HSE06-D3(BJ)//r²SCAN+rVV10 with a ωB97M-V cluster correction gives the etch step (*O)SiF3 + Cl2(g) → *OCl + SiClF3(g) (Cl2 breaking the last Si-O back bond; once the site has reacted with 1 HF) on amorphous SiO2 with 4.1 F per nm² (at a site where one Si atom starts bonded to F at 1.56, F at 1.56, F at 1.57, O at 1.60 Å, 1.45 nm² cell) (remark: not checked against measurements; one patch of a glass that a learned potential made; one site of one small amorphous model; the surface is metastable, as it has a lower form) an adsorption energy of the unreacted molecule (negative = exothermic) of -0.21 eV, a reaction energy from the separated reactants to the separated products of 1.46 eV, an E(adsorbed products) − E(separated reactants) of 1.09 eV and an E_des(product) of 0.37 eV.